Task: estimate the harmonic transition-state theory on r²SCAN+rVV10//rev-vdW-DF2 result for breakdown of Ru(CH₂CHCHCH₂)(CO)₃* into Ru(CO)₃* and CH₂CHCHCH₂* on an Ru(0001) surface carrying a preadsorbed O layer of 10.1 atoms per nm² (1.59 nm² cell) (remark: the same calculation in rev-vdW-DF2 missed its lab check on clean surfaces' barriers; the barrier may be too high, as the path starts above the reactants' lowest state; only an estimate, as no saddle converged; may be too fast, as any rise to the separated fragments isn't counted).
Answer: log10 of the reactive sticking coefficient at 300 °C, neglecting site blocking by the layer 0.0